{"compound": "ordered W₀.₅Mo₀.₅S₂", "space_group": "C2/m", "method": "SevenNet-l3i5+D3(BJ) (machine-learned potential)", "cell volume per atom [Å³/atom]": 17.4}
{"compound": "silica (SiO₂)", "system": "slab model of the (0001) surface, ca. 7 Å thick, outermost oxygen exchanged for sulfur", "method": "HSE06@PBE", "computed band-gap energy [eV]": 4.20}